DFT results

* Zn₃La (Cmcm, #63): r2SCAN meta-GGA minimum Zn–Zn interatomic distance 2.49 angstrom, shortest La–Zn bond length 3.10 angstrom
* Li₅CmO₅ (C2/m, #12): r2SCAN meta-GGA net magnetisation 5 μB per formula unit, saturation magnetisation μ_0M_s 0.49 T, spin polarization at E_F 100 %
* Ba2InO3I (P4/nmm): r²SCAN shifted to the HSE06 gap + spin-orbit coupling theoretical energy difference ΔE (absorption onset minus band gap) 0.31 eV, direct absorption onset at α = 10 μm⁻¹ 4.36 eV, 589 nm absorption coefficient due to k-conserving transitions 0.00 per μm, ideal solar cell efficiency for a 0.5 μm thick absorber with direct absorption only 5.6 %
* In₃Ba₄Ge (Pmm2, #25): r2SCAN meta-GGA d ln M/d ln V 0.28, B 25.2 GPa
* SrAg5In2 (Immm): r2SCAN meta-GGA magnitude of the In quadrupole coupling constant 214 MHz, highest-frequency In NQR line 34.7 MHz
* MgNi7 (Fm-3m): r2SCAN meta-GGA shortest Mg–Ni bond length 2.50 angstrom, minimum Ni–Ni interatomic distance 2.50 angstrom
* BaIn6Bi2 (P4/mmm): r²SCAN+rVV10 mean atoms-in-molecules (AIM) charge on Ba 1.26 e, mean atoms-in-molecules (AIM) charge on In 0.05 e, mean atoms-in-molecules (AIM) charge on Bi -0.78 e
* Y2GeWO8 (I-4): r²SCAN shifted to the HSE06 gap direct absorption onset at α = 1 μm⁻¹ 4.83 eV, theoretical energy difference ΔE (absorption onset minus band gap) 0.23 eV, direct absorption onset at α = 10 μm⁻¹ 4.88 eV, 589 nm absorption coefficient due to k-conserving transitions 0.00 per μm, ideal solar cell efficiency for a 0.5 μm thick absorber with direct absorption only 0.0 %